Simulation summary

[DFT (r2SCAN)] Zr3Cu2 (space group P4/mmm): worst-axis ρ_0λ = 31.0 ×10⁻¹⁶ Ω m², spin polarization of the current = -15 %
[DFT (r2SCAN)] Mo2Fe (space group I4/mcm): worst-axis ρ_0λ = 12.4 ×10⁻¹⁶ Ω m²
[DFT (r2SCAN)] GaY2Si3 (space group No. 44): worst-axis ρ_0λ = 21.7 ×10⁻¹⁶ Ω m²
[DFT (r2SCAN)] ZnPtSc2 (space group No. 123): worst-axis ρ_0λ = 13.0 ×10⁻¹⁶ Ω m²